{"compound": "Cu2BiSbS2F4", "space_group": "Amm2", "method": "r2SCAN meta-GGA", "directionally averaged hole effective mass (harmonic mean) [m0]": 2.620}
{"compound": "SrPd2Ga5", "space_group": "Immm", "system": "lanthanum-on-strontium substitution, site fraction 1/4", "method": "r2SCAN meta-GGA", "density of states within about 0.4 eV of the Fermi energy [states/eV per atom]": 0.291}
{"compound": "AgCu2MnSe4", "space_group": "I-42m", "system": "cadmium-on-silver substitution, site fraction 1/4", "method": "OFR2", "density of states within about 0.4 eV of the Fermi energy [states/eV per atom]": 0.533, "spin polarization ratio near the Fermi energy [%]": 45.85, "total magnetization of the cell [Bohr magnetons]": 9.114, "maximum site-projected spin moment [Bohr magnetons]": 3.209}
{"compound": "Sc7NiBr12", "space_group": "R-3", "system": "neutral vacant scandium site (next to 5 Br and 1 Ni), periodic cell with 40 atoms", "method": "GGA-PBEsol", "total magnetization of the cell [Bohr magnetons]": 1, "maximum site-projected spin moment [Bohr magnetons]": 0.250}
{"compound": "Ta7PbW8", "space_group": "C2/m", "system": "short dopant–dopant distance", "method": "EAM (force field)", "pair association energy (negative favors association) [eV]": -1.547}
{"compound": "HfTi2VSe8", "system": "2D sheet", "method": "r2SCAN meta-GGA", "remark": "doubtful: the k-mesh, or the interpolation on it, may be too coarse", "vacuum work function [eV]": 5.76}
{"compound": "Ag2GeTe3(1 1 0) surface", "space_group": "Cmc21", "system": "film 19.8 angstroms in thickness", "method": "TASK", "ionization energy [eV]": 5.10}
{"compound": "ScMnSi(1 0 0) surface", "space_group": "P4/nmm", "system": "film 9.4 angstroms in thickness", "method": "r2SCAN meta-GGA", "density of states within about 0.2 eV of the Fermi energy [states/eV per atom]": 0.570, "spin polarization ratio near the Fermi energy [%]": -8.38, "maximum site-projected spin moment [Bohr magnetons]": 3.415}
{"compound": "Ge6SSeTe4", "space_group": "P3m1", "method": "DFT-LDA", "elastic constant C13 [GPa]": 28.53, "elastic constant C33 [GPa]": 56.76, "elastic constant C44 [GPa]": 33.75, "ν (Hill average)": 0.248}
{"compound": "CrSeBr (chromium selenide bromide)", "space_group": "Pmmn", "system": "2D sheet, thickness 1 layer", "method": "rVV10", "EA [eV]": 5.67}
{"compound": "PdGeSe4", "system": "neutral vacant palladium site in a sheet, periodic cell with 36 atoms", "method": "GGA-PBEsol", "vacuum work function [eV]": 5.65}
{"compound": "Mn2VB4", "space_group": "P1", "method": "r2SCAN meta-GGA", "net magnetic moment μ [Bohr magnetons per atom]": 0.69}
{"compound": "CaAuGa", "system": "slab cut parallel to the (100) plane, about 8 Å thick, orientation given in the ordered crystal's axes, with strontium in place of the outermost calcium", "method": "rev-vdW-DF2", "calculated electronic band gap [eV]": 0.00}
{"compound": "SrLa4", "space_group": "I4/mmm", "system": "tantalum-on-strontium substitution, site fraction 1/5", "method": "rMS-RPBEl", "density of states within about 0.4 eV of the Fermi energy [states/eV per atom]": 1.398}
{"compound": "YNiO3 (yttrium nickelate)", "space_group": "R-3c", "system": "neutral nickel-on-yttrium antisite defect, periodic cell with 40 atoms", "method": "r2SCAN meta-GGA", "remark": "doubtful: two programs disagree under PBEsol", "total magnetization of the cell [Bohr magnetons]": 9.611}
{"compound": "RhTeCl", "space_group": "C2/m", "system": "2D sheet, 3L", "method": "r²SCAN+rVV10", "EA [eV]": 4.46}
{"compound": "Cd4HgS3Te2(0 1 0) surface", "space_group": "Cm", "system": "film 6.5 angstroms in thickness", "method": "BLYP", "EA [eV]": 3.45}
{"compound": "Ti4RuCoCu2", "space_group": "P4mm", "system": "(110) surface, 4.3 Å film", "method": "r2SCAN meta-GGA", "remark": "doubtful: it includes the strain energy of another functional's geometry", "surface energy γ [J m⁻²]": 2.05}
{"compound": "InAl3As2Sb2", "space_group": "P3m1", "system": "(11-20) surface, 10.6 Å film", "method": "SCAN", "ionization energy [eV]": 4.95}
{"compound": "A15 Nb3Te", "system": "bromine-on-tellurium substitution, site fraction 1/16", "method": "r2SCAN meta-GGA", "density of states within about 0.4 eV of the Fermi energy [states/eV per atom]": 0.520}
{"compound": "BaTlSb(10-10) surface", "space_group": "P63mc", "system": "film 16.7 angstroms in thickness", "method": "rMS-RPBEl", "ionization energy [eV]": 3.06}
{"compound": "Co2HfSi2", "space_group": "I4/mmm", "system": "iridium-on-hafnium substitution, site fraction 1/5", "method": "PET-OMAD-S (machine-learned potential)", "ΔE_sub [eV]": 3.25}
{"compound": "Ta2WRu9", "space_group": "P4/mmm", "system": "neutral Ru vacancy (site 3 of 4), 48-atom cell", "method": "r2SCAN meta-GGA", "density of states within about 0.4 eV of the Fermi energy [states/eV per atom]": 1.003}
{"compound": "Co2Pt3Ni", "space_group": "P-3", "system": "neutral Co-on-Ni antisite, 36-atom cell", "method": "PBEsol+DMFT", "maximum PM-phase persistent d-shell moment [Bohr magnetons]": 1.434, "largest instantaneous d-shell magnetic moment [Bohr magnetons]": 1.842}
{"compound": "ZrMoO4(1 1 0) surface", "space_group": "I41/amd", "system": "film 3.5 angstroms in thickness", "method": "HISS", "calculated electronic band gap [eV]": 2.95}
{"compound": "Hf2Si (dihafnium silicide)", "space_group": "I4/mcm", "system": "palladium-on-hafnium substitution, site fraction 1/16", "method": "r2SCAN meta-GGA", "length of lattice vector a [Å]": 6.492, "c [Å]": 5.188, "⟨d⟩ from the doped site to its 15 NNs [Å]": 3.146, "volumetric strain based on volume per atom [%]": -1.317}
{"compound": "Ta2Co", "space_group": "I4/mcm", "method": "SOGGA11", "density of states within about 0.4 eV of the Fermi energy [states/eV per atom]": 1.000}
{"compound": "Zr2TiZn3(1 0 1) surface", "space_group": "P4/mmm", "system": "film 12.2 angstroms in thickness", "method": "HISS", "vacuum work function [eV]": 3.96}
{"compound": "Mo9PtNiCu", "space_group": "P4mm", "system": "tungsten-on-molybdenum substitution (next to 8 Mo and 4 Ni), site fraction 1/36", "method": "r2SCAN meta-GGA", "length of lattice vector a [Å]": 3.899, "c [Å]": 11.64, "⟨d⟩ from the doped site to its 12 NNs [Å]": 2.729, "volumetric strain based on volume per atom [%]": 0.058}
{"compound": "Ca3PBr3", "space_group": "Pm-3m", "system": "copper-on-calcium substitution, doped with 4.76% copper", "method": "DSH", "calculated maximum gap around the Fermi energy [eV]": 1.732, "calculated E_LUMO − E_HOMO [eV]": 1.605, "total magnetization of the cell [Bohr magnetons]": 1, "maximum site-projected spin moment [Bohr magnetons]": 0.634}
{"compound": "Cu2CdSiTe3S", "space_group": "Pc", "method": "SevenNet-l3i5+D3(BJ) (machine-learned potential)", "bulk modulus B [GPa]": 56}
{"compound": "Mg2AgAlS4", "space_group": "I-42m", "system": "zinc-on-magnesium substitution, site fraction 1/10", "method": "DD-RSH-CAM", "calculated maximum gap around the Fermi energy [eV]": 4.341, "calculated E_LUMO − E_HOMO [eV]": 4.341}